When the reaction OH* → H* + O* on Ru(10-15) is calculated with r2SCAN+rVV10//rev-vdW-DF2 (remark: not checked against measurements), the energy of reaction with all species adsorbed separately is -0.43 eV.

When a Zn atom (bonded to 3 O; 3.27 Å from the defect) at an O vacancy holding one H (charge +1; as H on metal; the missing O was bonded to 1 In, 1 Ga and 1 Zn; nearest metals Ga at 1.8 Å, Zn at 2.0 Å, In at 2.5 Å, Zn at 3.3 Å and In at 3.8 Å) in amorphous 5:1:6 indium-gallium-zinc oxide is calculated with LAK on r2SCAN geometries (remark: such values missed their lab check; a learned potential made the glass), the electric quadrupole interaction constant C_Q(⁶⁷Zn) is 51.1 MHz.

We ran DFT-r2SCAN on an In atom (neighbours O at 2.09, 2.09, 2.16, 2.18 and 2.28 Å; nearest metal In at 3.36 Å; 2.5 Å from the defect) at an O vacancy (charge +2; the missing O was bonded to 3 In; nearest metals In at 2.3 Å, In at 2.3 Å, In at 2.5 Å, In at 3.1 Å and In at 3.2 Å) in amorphous 10:1:1 indium-gallium-zinc oxide (remark: not checked against measurements; a learned potential made the glass; without the cell's charged background, about 0.2 eV higher per unit of positive charge; with the core hole its sign may differ) and found that its In 1s binding energy shift without final-state effects, relative to the In average in the defect-free film is 0.55 eV and its In 1s binding energy shift in the initial-state approximation, relative to the same atom without the defect is 0.28 eV.

We ran binary-encounter-Bethe (BEB) theory on Hartree-Fock orbitals with an ωB97M-V threshold on gaseous WOF4(OMe2) (name: (dimethyl ether)tetrafluorooxotungsten) (remark: not checked against measurements; Hartree-Fock's electronic state may differ from DFT's) and found that its k_ion (Maxwellian electrons, kBT = 2 eV) is 5.5e-17 m³/s, its k_ion (Maxwellian electrons, kBT = 3 eV) is 7.4e-16 m³/s, its k_ion (Maxwellian electrons, kBT = 5 eV) is 7.8e-15 m³/s and its k_ion (Maxwellian electrons, kBT = 10 eV) is 6.2e-14 m³/s.

We ran ωB97M-V/SMD//B3LYP-D4 on the reaction of HCl with Si(OSiH₃)(OH)₂–OSiH₃ (model compound for SiO₂) that cleaves the Si–O linkage in aqueous solution (3 further explicit waters, etchant at 1 mol/L, its parts already together, an alternative to the lowest path found, direct path with no adduct) (remark: this method missed its lab check) and found that its overall free-energy barrier ΔG‡ (25 °C, largest climb from the reactants or any earlier minimum) is 88.6 kJ mol⁻¹.

When the gas-phase dissociative ionization e⁻ + HfCpMe3 → HfCpMe2 + CH3⁺ + 2 e⁻ is calculated with ωB97M-V//ωB97X-D3(BJ) (remark: not checked against measurements), the 0 K thermochemical limit for the reaction is 13.16 eV.

We ran HSE06-D3(BJ)//r2SCAN+rVV10 on the reaction O-SiHCl2* + H2O → O-SiHCl(OH)* + HCl (co-reactant's ligand exchange; following O-H* + SiHCl3 → O-SiHCl2* + HCl; the grafted Si is bonded to one O of the surface) on hydroxylated α-cristobalite SiO₂(101) with 4.9 single silanols per nm² (1.63 nm² cell) (remark: r2SCAN+rVV10 missed its lab check on barriers; the saddle covers only part of the step) and found that its activation energy from the adsorbed state is 0.54 eV, its TS energy vs. separated reactants is -0.12 eV and its Ea,rev (from adsorbed products) is 0.58 eV.

When an O atom (bonded to 1 In and 2 Ga; 3.31 Å from the defect) at an O vacancy holding two H (charge +2; as one H on metal and a hydroxyl; the missing O was bonded to 3 Zn; nearest metals Zn at 1.8 Å, Zn at 2.2 Å, Zn at 2.5 Å, Zn at 3.2 Å and In at 3.7 Å) in amorphous InGaZnO₄ generated with a cooling rate of 270 K/ps is calculated with LAK on r2SCAN geometries (remark: such values missed their lab check; a learned potential made the glass), the electric quadrupole coupling constant C_Q of the O-17 nucleus is 4.05 MHz.

We ran transition-state theory on HSE06-D3(BJ)//r2SCAN+rVV10 on the reaction MoCl5 → MoCl4* + Cl* at a full inhibitor layer of (dimethylamino)trimethylsilane (bound by SiMe3(NMe2) + H* → SiC3H9* + C2H7N; 3.0 per nm²) on hydroxylated m-ZrO₂(-111) with 4.5 × 10¹⁴ bridging OH/cm² (1.33 nm² cell, gas at 10 Pa) (remark: not checked against measurements; from a constrained structure, not a true saddle; in the adsorbed product the ligand only bridges to the surface; the product can fall back, so it assumes a further step that takes 1 s; the top may be a constrained point on the way into the layer; with estimated vibrations) and found that its log10 of the net rate per site in s⁻¹ at 250 °C, ignoring competing reactions is -8.2, its log10 of the net rate per site in s⁻¹ at 400 °C, ignoring competing reactions is -9.5 and its log10 of the net rate per site in s⁻¹ at 550 °C, ignoring competing reactions is -10.3.

When Pca2₁ HfO₂ with 3.12% Mg on cation sites, compensated by vacancies on 1.56% of O sites ((111) film at -2% biaxial strain, one quasi-random Hf31MgO63 cell, uniform polarization reversal with oxygen crossing the cation planes, through Pbcm) is calculated with r2SCAN+rVV10, the cell volume per cation at the saddle point is 31.92 Å3 and the calculated band gap (at the transition state) is 4.02 eV.

We ran harmonic transition-state theory on r2SCAN+rVV10//rev-vdW-DF2 on the surface reaction Cp_ad → cyclo[CCHCHCHCH]_ad + H_ad on TiN(100) terminated by N and Ti (remark: the same calculation in rev-vdW-DF2 missed its lab check on barriers) and found that its log10 k_fwd (s⁻¹) at 200 °C is -9.5, its log10 k_fwd (s⁻¹) at 300 °C is -5.7, its log10 k_fwd (s⁻¹) at 400 °C is -3.1 and its log10 kb (s⁻¹ per site, unit coverages) at 300 °C is 6.4.

We ran HSE06 (relaxed in HSE06) on interstitial O in amorphous In2O3 (at a site where it rests at charge 0 as a peroxide ion, with O bonded to In at 2.12 Å, In at 2.20 Å, and O bonded to In at 2.17 Å, In at 2.21 Å) (remark: a learned potential made the glass; not checked against measurements, and a related check on crystals missed; one site in one model) and found that its trap depth Ec − Et (-/0) is -0.13 eV, its trap depth Ec − Et (2-/-) is 0.62 eV, its trap level Et − Ev (2-/0) is 1.90 eV, its trap level Et − Ev (-/0) is 2.28 eV and its trap level Et − Ev (2-/-) is 1.52 eV.